When Ga<sub>6</sub>AlN<sub>7</sub> in Cm, no. 8 is calculated with WC, the computed widest band gap in the vicinity of the Fermi level is 2.088 eV and the computed energy of the lowest unoccupied state relative to the highest occupied state is 2.088 eV.
We ran DFT (r2SCAN) on a neutral In<sub>Ga</sub> center (site 2 of 3) in In<sub>4</sub>Ga<sub>3</sub>AlP<sub>8</sub> in Pm, no. 6 (32 atoms per supercell) and found that its computed widest band gap in the vicinity of the Fermi level is 1.372 eV and its computed energy of the lowest unoccupied state relative to the highest occupied state is 1.372 eV.
When a neutral V<sub>Co</sub> center in CdCoC<sub>2</sub>O<sub>6</sub> in R-3, no. 148 (40 atoms per supercell) is calculated with LC-ωPBE (remark: doubtful), the computed widest band gap in the vicinity of the Fermi level is 6.107 eV.
When Bi<sub>2</sub>Si<sub>3</sub>O<sub>9</sub> in P6<sub>3</sub>/m, no. 176 is calculated with vdW-DF-C09, the computed widest band gap in the vicinity of the Fermi level is 3.588 eV and the computed energy of the lowest unoccupied state relative to the highest occupied state is 3.588 eV.
When a Bi<sub>S</sub> center (site 2 of 2) in SiS<sub>2</sub> in P2<sub>1</sub>/c, no. 14 (on 1 of 24 sublattice sites) is calculated with TASK, the computed widest band gap in the vicinity of the Fermi level is 1.866 eV and the computed energy of the lowest unoccupied state relative to the highest occupied state is 1.866 eV.
When a neutral Mg<sub>Be</sub> center in MgBeSi<sub>2</sub>As<sub>4</sub> in I-4, no. 82 (64 atoms per supercell) is calculated with revPBE0, the computed widest band gap in the vicinity of the Fermi level is 2.536 eV and the computed energy of the lowest unoccupied state relative to the highest occupied state is 2.536 eV.
We ran DFT (LDA) on a Rb<sub>Sr</sub> center in Ba<sub>2</sub>SrTeO<sub>6</sub> in R-3, no. 148 (on 1 of 4 sublattice sites) and found that its computed widest band gap in the vicinity of the Fermi level is 3.317 eV and its computed energy of the lowest unoccupied state relative to the highest occupied state is 0.000 eV.
We ran r²SCAN+rVV10 on a Ge<sub>P</sub> center (site 3 of 3) in Ga<sub>4</sub>Al<sub>3</sub>P<sub>7</sub> in R3, no. 146 (on 1 of 21 sublattice sites) and found that its computed widest band gap in the vicinity of the Fermi level is 1.642 eV and its computed energy of the lowest unoccupied state relative to the highest occupied state is 0.000 eV.
When a Pd<sub>Cu</sub> center in chalcopyrite CuGaS<sub>2</sub> in I-42d, no. 122 (on 1 of 8 sublattice sites) is calculated with DD-PBE0 (remark: doubtful: the run may have ended in a false, metastable or unconverged electronic or spin state), the computed widest band gap in the vicinity of the Fermi level is 1.013 eV and the computed energy of the lowest unoccupied state relative to the highest occupied state is 0.000 eV. In the lab, undoped CuGaS2 (chalcopyrite, I-42d) shows a band gap of 2.44 eV.
We ran PBEsol0 on a neutral O<sub>i</sub> center in GaB<sub>2</sub>P<sub>3</sub> in Cm, no. 8 (24 atoms per supercell) and found that its computed widest band gap in the vicinity of the Fermi level is 1.658 eV and its computed energy of the lowest unoccupied state relative to the highest occupied state is 1.658 eV.
We ran DFT (LDA) on chalcopyrite MgSiP<sub>2</sub> in I-42d, no. 122 and found that its computed widest band gap in the vicinity of the Fermi level is 1.269 eV and its computed energy of the lowest unoccupied state relative to the highest occupied state is 1.269 eV. In the lab, it shows a band gap of 2.03 eV (chalcopyrite).
We ran DFT (PBEsol) on Be substituting for Zn in ZnSnPAs in I212121 (1 in 8) and found that its computed widest band gap in the vicinity of the Fermi level is 0.422 eV and its computed energy of the lowest unoccupied state relative to the highest occupied state is 0.422 eV.